r2SCAN meta-GGA predicts that a Ge₄La₃N₁₁Ti₂(110) slab in P4bm has an ionization potential (IP) of 3.47 eV. r2SCAN meta-GGA gives Ba₂CsPd₂Si₁₅ in Imma (nonmagnetic calculation) a ΔHf of -0.20 eV/atom. r²SCANh gives Al₂O₁₃Zr₅ in P2/m a ΔHf of -3.39 eV/atom. DD-RSH-CAM with spin-orbit coupling predicts that CaPb₄Te₅ in C2/m has a calculated band gap Eg of 0.70 eV. r²SCAN with the gap of HSE06, with independent particles gives CaN₂Si in P2₁2₁2₁ a highest principal refractive index n_max (λ → ∞) of 2.10 and an effective single-oscillator energy of 9.2 eV. r2SCAN meta-GGA gives Mg5Ag2Sb4 in P-42m a calculated smallest direct band-gap energy Eg,dir of 0.77 eV. DFT (PBEsol) predicts that AcHg₂ in Imma has a volumetric mass density of 12.55 g/cc and a density of states at the Fermi level of 0.89 per eV per atom. r2SCAN meta-GGA gives TiNb2Cu in P4/nmm a volumetric mass density of 7.65 g/cc, an energy above the convex hull of competing phases of 23 meV per atom, a crystal binding energy relative to isolated atoms of 5.41 eV/atom and a density of states at the Fermi level of 1.00 per eV per atom. r²SCAN+rVV10 gives a Ba₆Cd₇Ge₃₀K₂Sn₉(21̄1̄3) slab in R3 (remark: may be polar) a surface energy of 0.80 J/m^2. HSE06 hybrid DFT gives LaZnSnH in P3m1 a mean atomic volume of 19.8 A^3/atom. r2SCAN meta-GGA gives SnTi in P6₃/mmc a calculated band gap Eg of 0.00 eV. HSE06 hybrid DFT gives MgO₄Sc₂ in Fd3̄m a mean atomic volume of 11.9 A^3/atom.